[HSE06-D3(BJ)//r2SCAN+rVV10] aminated monoclinic HfO2(001), with 3.8 bridging NH2 and 3.8 bridging OH per nm², etch step *Hf + *OH + HF(g) + H2O(g) → *Hf-F + H2O(g) + H2O(g) (HF turning OH into H2O, with H2O as the proton's relay), 1.06 nm² cell (remark: not checked against measurements; a barrierless path may exist; the surface is metastable, as it has a lower form): reaction barrier with respect to the adsorbed reactant = 0.14 eV, E_TS relative to the separated reactants = -0.91 eV
[rev-vdW-DF2] MoOBr adsorbed on Si-terminated t-MoSi2(112): shortest interfacial Mo–Si bond, adsorbate Mo to surface Si = 2.51 angstrom, shortest molybdenum-molybdenum bond from adsorbate to surface = 3.19 angstrom, shortest interfacial O–Si bond, adsorbate O to surface Si = 1.67 angstrom, r(Mo–Br) within the adsorbate = 2.46 angstrom, r(Mo–O) within the adsorbate = 1.96 angstrom
[a mean-field microkinetic model on RPBE//rev-vdW-DF2 (worse than guessing on published processes)] thermal ALD of RuSi on Ru/Si-terminated CsCl-type RuSi(110) from Ru(acac)2(CO)2, then SiH2I2, doses: 10 Pa for 2 s then 100 Pa for 10 s, with 5 s purges, acac: acetylacetonate (remark: this model missed its lab check; the model has no sink for the precursor's carbon, so any that stays limits growth; saturation is unsure, as dense layers rebuild the surface; no growth of RuSi; that may be false, as this functional puts deposition too far uphill): net number of Ru atoms deposited per unit area per cycle at 400 °C = 0.00 atoms/nm², net number of Si atoms deposited per unit area per cycle at 400 °C = 0.00 atoms/nm²
[DD-PBE0 on HSE06 geometries] alpha-quartz SiO2 (P3221), Al on Si's site next to N on O's site, charge 0, spin 1, about C1 symmetry, nucleus: O with 1 Si at 1.59 Å and 1 Al at 1.70 Å, 2.71 Å from the atom with the most spin: a_iso(¹⁷O) = -7.34 MHz, ¹⁷O anisotropic HFCC A_aniso (A∥ = A_iso + 2A_aniso) = -3.37 MHz, oxygen-17 quadrupole coupling constant (QCC) = -3.61 MHz, net spin within the atom's Voronoi cell = 0.036 electrons
[PBEsol] Ru2 Si1 (Pnma, No. 62), Si vacancy (remark: the same calculation in r2SCAN missed its lab check on diffusion in compounds; its lowest form is Ru vacancy plus Ru on Si's site): E_TS for migration along [010], with the unreconstructed defect as the energy zero = 1.45 eV, migration energy along the c axis = 2.75 eV, c-axis diffusion activation energy Q, E_f + E_m, stoichiometric composition at 300 °C = 5.16 eV, diffusion barrier along [001] with the lowest metastable state along the pathway as the energy zero = 2.46 eV, saddle-point energy relative to the unreconstructed defect, along c = 2.23 eV
[r2SCAN] HfO2:(Y,Ta) in the polar Pca2₁ phase, on 6.25% and 6.25% of cation sites respectively, (001)-oriented film at +2% biaxial strain, single Hf28Y2Ta2O64 special quasirandom structure (remark: not checked against measurements): average clamped static dielectric constant = 25.6, clamped out-of-plane dielectric constant of the film (static) = 25.9, mean optical dielectric constant = 4.71, static k value along the long a-axis at fixed strain = 20.8, ε_22^S (static) = 30.0, static k value along the polar c axis at fixed strain = 25.9
[r2SCAN+rVV10] SiH2Cl2/r-TiO2(110) (clean), coverage 0.87 per nm², reacted: split into SiHCl2 (on O and Ti) and H (on O), 1 Si-H bond opened (remark: not checked against measurements; electrons probably enter the slab's conduction band, so it's sensitive to the cell and method; depends on the slab's thickness; other products may be lower): reactive adsorption energy relative to the gas-phase molecule (negative = exothermic) = -1.82 eV
[optB88-vdW//rev-vdW-DF2] reaction Pt(MeCp)(CH2)(CH3)2* → Pt(MeCp)(CH3)2* + CH2* on Si-terminated PtSi(011) (axes b < a < c) (remark: this method puts whole depositions too far uphill): ΔE of reaction with adsorbates at infinite separation = -0.12 eV
[r2SCAN molecular dynamics] chlorine-terminated Si0.5Ge0.5 (100) in the 2×1 reconstruction with singly capped dimer atoms, one impact of a neutral 25 eV Ar atom, incident along the normal, aimed at a point 0.1 Å from the highest atom, which is Cl, on a line that passes 0.10 Å from Cl 2.0 Å above the top and 0.75 Å from Ge at the top, slab at 0 K (remark: not checked against measurements; one trajectory, not a mean): number of the slab's bonds left broken (between the atoms that remain, after relaxing) = 6, number of new bonds in the slab (between the atoms that remain, after relaxing) = 8
[transition-state theory on r2SCAN+rVV10] H-passivated Si(100)-2×1 with each dimer atom bonded to one H, reaction MoCl5 → MoCl5* (in which the surface's Si-Si bond parts), surface cell area 1.18 nm², p = 10 Pa (remark: this method missed its lab check on sticking probabilities; a spin crossing wasn't calculated; a structure isn't fully relaxed; other bonds change too; the product can fall back, so it assumes a further step that takes 1 s; with estimated vibrations): log10 of the net rate per site in s⁻¹ at 150 °C, for this reaction in the absence of competing ones = -9.3, log10 of the net rate per site in s⁻¹ at 250 °C, for this reaction in the absence of competing ones = -10.0, log10 of the net rate per site in s⁻¹ at 350 °C, for this reaction in the absence of competing ones = -10.6, log10 of the net rate per site in s⁻¹ at 450 °C, for this reaction in the absence of competing ones = -10.9
[r2SCAN-D4/SMD//B3LYP-D4] aqueous process that converts HF + In(OH)2(NHInF(OH)(H2O))(H2O) to In(OH)2(NH2)(H2O) + InF2(OH)(H2O), solutes in molecular (undissociated) form, 1 M in pure water, implicit solvation only (remark: checked against only a few measurements; the continuum hydrates HF too weakly): ΔG_rxn at 25 °C = -29.7 kJ mol⁻¹
[DLPNO-CCSD(T)/CBS//B3LYP-D4 plus ωB97M-V/SMD solvation] Si nitride Si-N bond cleavage by F⁻ (Si(NHSiH3)2F-NHSiH3 cluster, water as solvent), 3 extra explicit H2O, [etchant] = 1 M, associative pathway (remark: this method missed its lab check; ωB97M-V's Si-N barriers are far below those from measured etch rates): Gibbs free energy of activation ΔG‡ at 25 °C for the greatest climb from the reactants or any previously reached minimum = 89.1 kJ mol⁻¹, log10 k (Eyring, per bond, k in s⁻¹, 25 °C, 1 M etchant) = -2.8
[CCSD(T)//ωB97X-D3(BJ)] polar dissociation of an isolated SnFCl2 molecule to SnFCl⁺ and Cl⁻ by electron impact (remark: not checked against measurements): minimum energy thermochemically required for the reaction at 0 K = 8.62 eV
[r2SCAN ΔSCF on r2SCAN+rVV10 geometries] bare RuAl(110), surface Ru atom (bonded to 6 Al and 4 Ru, and to N of the adsorbate; 0.2 Å above the adsorbate-free surface's top heavy atom) beside intact adsorbed N2O, coverage 1.00 per nm² (remark: its lab check passed, but had no case like this; at best metastable, as a reacted form is lower): Ru 3d5/2 CLS relative to the substrate component = 0.78 eV, Ru 3d5/2 XPS shift due to initial-state effects, measured from the substrate's own peak = 0.85 eV, core-hole screening contribution to the Ru 3d5/2 BE shift relative to the substrate signal = -0.07 eV
[r2SCAN with HSE06 band edges] hexagonal GeO2, substitutional As impurity at the O site (remark: an unsure finite-size correction; the host's gap may be too narrow; this method missed its lab check): trap level E_t − E_v (5+/3+) = 1.22 eV, trap depth E_c − E_t (5+/3+) = 4.26 eV, trap level E_t − E_v (3+/+) = 2.28 eV, trap depth E_c − E_t (3+/+) = 3.20 eV
[r2SCAN+rVV10//rev-vdW-DF2] reaction chain-C6* → 2 CCC* on Si-terminated tetragonal WSi2(112), chain-C6: a chain of bare carbon atoms (remark: not checked against measurements; the surface itself rearranges): ΔE of reaction with adsorbates at infinite separation = 0.34 eV
[PBEsol at r2SCAN's lattice] wurtzite GaN (P6_3mc, No. 186), pair made of a Ga vacancy and a substitutional F impurity at the N site, defect charge -1, Cs point symmetry: average F–Ga bond length (3 bonds of the defect F, 72-site supercell, single k-point) = 2.088 angstrom
[PBEsol on r2SCAN+rVV10 geometries] isolated slab with 6 metal-atom layers built from bulk non-polar Pbcn Hf0.5Zr0.5O2 in the (010) orientation, cations ordered in alternating Hf and Zr planes, 2 H2O added to each face of the 26 Å² surface cell, Miller indices for a 4.9 × 5.7 × 5.2 Å cell (remark: the same calculation in r2SCAN+rVV10 missed its lab check; it may have no barrier to the lower form; only metastable): surface formation energy (mean of both faces, relative to the crystal and free H2O at 0 K) = -0.19 J/m2, adsorption energy per H2O relative to the bare film (negative if favorable) = -1.216 eV
[rev-vdW-DF2//r2SCAN+rVV10] 4H-SiC(0001) with bilayer steps and an adsorbed H layer, reaction SiH2(g) + H* → SiH3* (insertion in a surface bond) at a surface C atom at a step's edge, in-plane supercell area 2.62 nm² (remark: not checked against measurements; a structure isn't fully relaxed): precursor-state adsorption energy before reaction (negative = bound) = -0.30 eV, energy of reaction, from isolated reactants to product = -2.19 eV
[transition-state theory on optB88-vdW//r2SCAN+rVV10] m-ZrO2(-111) hydroxylated with 4.5 bridging OH nm⁻², reaction O-H* + MoO2Cl2 → O-MoO2Cl* + HCl at a full inhibitor layer of butanal (bound by butanal + H* → C4H9O*; 3.0 per nm²), surface cell area 1.33 nm², p = 10 Pa (remark: not checked against measurements; a lower path may exist; from a constrained structure, not a true saddle; other bonds change too; the top may be a constrained point on the way into the layer; with estimated vibrations): log10 of the net rate per site in s⁻¹ at 250 °C, for this reaction in the absence of competing ones = 1.8, log10 of the net rate per site in s⁻¹ at 400 °C, for this reaction in the absence of competing ones = 1.0, log10 of the net rate per site in s⁻¹ at 550 °C, for this reaction in the absence of competing ones = 0.6
[r2SCAN+rVV10//rev-vdW-DF2] reaction Al(acac)(CH3)2* → Al(acac)(CH3)* + CH3* on Al/Co-terminated CoAl(110), acac: acetylacetonate (remark: this method puts whole depositions too far uphill; the program warned about an electronic state; the slab's lower magnetic state isn't used): ΔE of reaction with adsorbates at infinite separation = -0.41 eV
[RPBE on rescaled r2SCAN geometries] As1 Nb1 (I4_1md, No. 109), free-standing 0.59 nm thick (001) film, Nb-terminated upper face, dissimilar lower face, 4 atomic layers: Fermi-level DOS per atom = 0.589 states/(eV atom)
[r2SCAN+rVV10] AlMe3 adsorbed on GaAs(100)-(2×2), ending in As dimers with one H each, molecularly adsorbed at 0.78 per nm²: closest bonding distance of adsorbate Al to surface As = 2.67 angstrom, largest change in aluminum-carbon bond length on adsorption = 0.032 angstrom
[B2GP-PLYP-D3(BJ)//ωB97X-D3(BJ)] the gas-phase dissociative ionization e⁻ + C6HF5 → C6HF4 (SMILES Fc1[c]cc(F)c(F)c1F) + F⁺ + 2 e⁻, parent molecule: pentafluorobenzene (remark: this method's mean absolute error is over its lab check's limit): minimum energy thermochemically required for the reaction at 0 K = 22.65 eV